Relaxed structures from a DFT study of these cases:
- an O vacancy with added F near the interface of amorphous HfO2 on amorphous Al2O3
- an O vacancy near the interface of amorphous HfO2 on amorphous Al2O3

They can include metastable forms and reference structures, such as a clean host or a free molecule. Learned potentials proposed many of the starting structures, and made any amorphous part.

A periodic cell (Al52Hf40O158), relaxed in r2SCAN:
250
Lattice="11 0 0 0 11 0 0 0 23.3476" pbc="T T T"
Al 3.486 7.12 0.006
O 0.721 4.532 0.172
Hf 0.031 6.568 0.237
Hf 4.642 2.224 0.429
Hf 1.119 9.482 0.354
O 2.313 0.153 0.548
O 3.838 5.406 0.536
O 7 7.237 0.523
O 9.604 3.1 0.552
Hf 8.123 1.794 0.827
O 9.928 8.194 1.044
Hf 7.971 8.902 1.043
Hf 4.443 10 1.083
O 1.427 7.643 1.444
O 8.548 10.92 1.378
O 4.345 7.773 1.455
O 7.438 4.987 1.603
O 0.869 1.966 1.663
O 6.268 9.813 1.768
Hf 5.383 5.755 1.921
O 4.343 1.021 1.986
O 5.004 3.63 1.995
O 10.201 5.788 2.109
Hf 0.009 3.818 2.169
O 0.606 9.949 2.296
O 6.956 1.608 2.579
Hf 2.043 0.598 2.733
O 3.198 9.828 2.685
Hf 10.654 8.168 2.994
O 1.623 4.368 3.065
O 8.466 8.958 3.08
Hf 2.95 7.883 3.256
Hf 8.335 5.357 3.384
O 3.923 6.111 3.35
O 6.657 6.71 3.362
Hf 7.437 10.76 3.421
Hf 5.183 2.341 3.568
O 9.508 3.61 3.571
O 1.191 7.158 3.962
O 9.071 0.763 4.117
O 3.285 1.601 4.062
O 6.974 3.943 4.171
O 9.405 7.003 4.324
O 0.974 0.764 4.425
O 6.048 9.582 4.421
Hf 2.735 4.923 4.594
O 4.463 3.88 4.657
Hf 7.486 7.957 4.816
O 10.867 9.03 4.899
Hf 8.352 2.513 4.954
O 6.469 1.476 5.137
O 3.467 8.357 5.118
O 8.436 9.748 5.539
Hf 10.386 10.881 5.454
O 1.843 3.377 5.599
O 7.564 5.997 5.639
Hf 2.343 1.395 5.915
Hf 5.875 4.751 5.933
Hf 10.986 7.159 5.915
O 1.663 5.913 6.071
Hf 4.804 9.444 6.089
O 4.149 0.397 6.205
O 10.024 1.965 6.197
O 10.255 5.204 6.205
O 4.204 5.891 6.373
O 7.783 3.501 6.631
O 6.538 8.327 6.597
O 1.286 10.877 6.703
O 4.905 3.267 7.105
Hf 0.76 4.146 7.135
Hf 5.747 1.414 7.339
O 1.144 8.111 7.326
Hf 8.543 5.284 7.427
Hf 7.818 9.749 7.478
O 9.911 10.474 7.484
O 7.781 0.842 7.579
Hf 2.906 6.916 7.575
O 9.423 7.329 7.551
O 1.583 2.328 7.825
O 5.838 10.373 7.838
O 6.472 5.293 7.895
O 3.812 8.735 7.882
Hf 9.555 1.643 8.164
O 10.051 3.751 8.324
Hf 0.725 9.875 8.341
O 1.574 5.472 8.427
O 3.996 1.006 8.762
Hf 5.131 4.227 8.925
O 6.178 2.419 9.115
O 4.125 6.061 9.304
O 10.986 0.735 9.403
O 8.627 5.6 9.449
O 8.395 9.281 9.356
Hf 4.329 10.052 9.433
O 3.239 3.654 9.646
Hf 2.295 1.784 9.655
O 2.2 10.43 9.683
Hf 9.48 7.465 9.764
O 0.075 8.704 9.916
O 8.958 2.221 10.02
O 5.799 8.526 10.043
O 2.324 7.421 10.139
Hf 2.175 5.344 10.345
O 0.843 3.778 10.509
Hf 9.642 4.102 10.498
O 5.84 10.97 10.577
O 5.61 4.047 10.944
Hf 4.494 7.295 10.937
Hf 5.639 1.902 10.984
O 10.65 6.099 10.952
Hf 7.302 9.635 11.045
Hf 10.206 0.897 11.333
O 3.728 1.627 11.312
O 3.687 9.136 11.312
O 8.458 7.88 11.447
Hf 1.58 8.973 11.407
O 1.311 1.477 11.597
O 8.254 0.339 11.774
O 8.268 4.495 12.001
O 3.275 5.937 12.047
O 6.168 6.584 12.048
O 10.211 2.777 12.142
Al 6.542 4.856 12.131
O 10.979 10.145 12.118
Al 0.916 3.218 12.221
Al 10.795 6.326 12.72
Al 2.753 1.247 12.765
O 6.495 2.11 12.787
O 1.16 7.505 12.855
Al 7.562 7.374 12.953
O 6.957 9.124 13.001
O 0.721 4.835 13.065
O 2.135 10.478 13.227
Al 8.126 1.344 13.362
O 2.252 2.936 13.39
O 9.124 6.356 13.542
Al 2.76 6.61 13.642
O 4.262 0.659 13.672
O 9.837 0.763 13.685
O 6.635 4.639 13.891
Al 0.341 10.687 13.882
Al 8.425 4.572 13.975
O 3.573 8.201 13.977
Al 5.642 1.537 14.255
O 8.653 2.836 14.302
Al 3.596 10.025 14.261
O 4.393 5.872 14.499
O 7.047 0.471 14.57
Al 1.546 4.114 14.684
O 6.781 7.34 14.736
Al 6.862 9.698 14.677
O 0.878 1.216 14.888
Al 10.241 2.144 14.912
Al 4.919 7.541 15.017
Al 5.408 4.623 15.141
O 1.962 5.858 15.097
O 10.831 9.656 15.223
O 10.846 3.852 15.324
O 5.191 9.508 15.283
O 5.232 2.825 15.406
O 8.244 9.183 15.652
O 8.438 5.226 15.797
O 3.062 10.801 15.785
Al 8.22 7.31 15.896
O 2.398 3.207 16.006
Al 2.193 1.347 16.052
O 9.993 7.093 16.216
O 9.663 1.235 16.324
Al 10.253 5.204 16.444
Al 9.332 10.434 16.36
Al 0.063 8.47 16.513
O 4.312 7.364 16.681
Al 2.273 6.272 16.833
O 5.849 4.901 16.893
Al 4.342 10.309 17.005
Al 5.504 2.416 17.175
O 1.63 7.938 17.174
O 5.295 0.74 17.296
Al 7.638 4.68 17.332
O 7.25 2.864 17.374
O 0.717 5.53 17.388
O 7.363 7.157 17.484
O 8.022 0.001 17.611
Al 8.526 1.677 17.564
O 10.348 9.708 17.642
O 2.452 1.552 17.764
Al 2.515 3.396 17.798
Al 5.619 7.627 17.814
O 9.571 4.385 17.934
O 3.178 5.188 17.922
O 5.534 9.348 18.021
O 2.97 10.083 18.226
O 4.384 3.164 18.41
Al 4.887 4.983 18.459
Al 2.121 8.674 18.709
Al 6.883 10.258 18.689
O 1.137 3.564 18.965
O 9.147 2.056 19.142
Al 0.124 5.075 19.061
O 7.605 5.132 19.079
O 5.309 6.59 19.174
Al 2.65 0.522 19.27
Al 8.025 6.973 19.257
Al 10.668 10.384 19.251
O 9.754 6.856 19.484
O 7.677 8.863 19.477
O 0.826 0.643 19.57
Al 8.794 3.837 19.589
O 0.668 8.996 19.677
O 3.027 7.922 19.998
O 6.678 0.435 20.078
O 1.102 6.234 20.059
Al 0.949 2.321 20.208
O 2.708 2.017 20.299
O 5.31 4.435 20.262
Al 3.936 3.228 20.415
O 9.421 10.784 20.402
Al 8.246 1.279 20.521
Al 0.002 7.568 20.459
O 10.223 4.239 20.566
O 3.709 10.656 20.581
O 7.788 3.027 20.831
Al 2.677 6.319 20.853
Al 5.75 6.077 20.957
O 7.277 6.982 20.97
Al 5.252 0.292 21.249
O 2.956 4.546 21.191
Al 7.232 8.717 21.176
Al 3.946 8.914 21.176
O 5.026 2.233 21.43
O 5.644 9.378 21.457
Al 6.358 3.458 21.655
O 4.362 6.961 21.725
O 0.424 2.429 21.922
O 0.102 8.092 22.162
Al 9.482 10.636 22.161
O 8.441 1.039 22.301
Al 10.324 3.877 22.379
O 6.412 5.07 22.366
O 8.348 9.302 22.399
O 2.001 6.403 22.565
O 9.412 5.535 22.76
O 3.127 8.919 22.867
O 0.04 10.949 22.865
O 5.07 0.331 23.024
Al 2.502 4.561 22.969
Al 1.268 1.55 23.284
O 6.572 2.693 23.31
O 2.775 2.787 23.264
Al 7.736 5.726 23.328
